When a Bᵢ⁰ center in Ti₃GaN₂ [P6₃/mmc] (48 atoms/cell) is calculated with HSEsol, the density of electronic states g(E) within roughly 0.4 eV on either side of the Fermi level is 0.332 states/eV per atom.
We ran BLYP on Al₄Hf₂ZrC₆ [R3̄m] and found that its density of electronic states g(E) within roughly 0.4 eV on either side of the Fermi level is 0.132 states/eV per atom.
We ran HSE06 on a V_In⁰ center (11-fold site) in LaAgIn₅ [P4/mmm] (28 atoms/cell) and found that its density of electronic states g(E) within roughly 0.4 eV on either side of the Fermi level is 0.391 states/eV per atom.
We ran r2SCAN+SOC on a Ti_W⁰ center (site 1 of 2) in TiWN₂ [P3m1] (32 atoms/cell) and found that its density of electronic states g(E) within roughly 0.4 eV on either side of the Fermi level is 0.529 states/eV per atom.
When PuZn₂ [Fd3̄m] is calculated with PBEsol+SOC, the density of electronic states g(E) within roughly 0.4 eV on either side of the Fermi level is 1.606 states/eV per atom, the maximum site-projected spin moment is 4.757 μ_B and the maximum absolute local orbital moment is 2.096 μ_B.
We ran HSE06 on Pd₈Zn₂Sb [C2/m] and found that its density of electronic states g(E) within roughly 0.4 eV on either side of the Fermi level is 0.289 states/eV per atom.
When SrCaAg₃ [Cmcm] is calculated with r2SCAN, the density of electronic states g(E) within roughly 0.4 eV on either side of the Fermi level is 0.446 states/eV per atom.
When a V_N⁰ center (site 3 of 5) in Hf₈CN₇ [P2/m] (32 atoms/cell) is calculated with r2SCAN+D3(BJ)+SOC, the density of electronic states g(E) within roughly 0.4 eV on either side of the Fermi level is 0.247 states/eV per atom.
We ran r2SCAN+SOC on Nb substituting for Ti (3-fold site) in TiO [P-62m] (1 in 18) (remark: doubtful: the average over energy may be far from the value at the Fermi level itself, and can even change the other way) and found that its density of electronic states g(E) within roughly 0.4 eV on either side of the Fermi level is 0.357 states/eV per atom.
When a Rb_Ba center in Ba₄Zn₄N [I4/mmm] (substitution level 1/16) is calculated with r2SCAN+SOC, the density of electronic states g(E) within roughly 0.4 eV on either side of the Fermi level is 0.686 states/eV per atom.
We ran PBEsol on a Zr_Nb center in Ti₄NbAl₁₁ [P4mm] (substitution level 1/4) and found that its density of electronic states g(E) within roughly 0.4 eV on either side of the Fermi level is 0.440 states/eV per atom.
When a Laᵢ⁰ center in SrLa₂AlO [P4/mmm] (30 atoms/cell) is calculated with HSE06, the density of electronic states g(E) within roughly 0.4 eV on either side of the Fermi level is 0.459 states/eV per atom.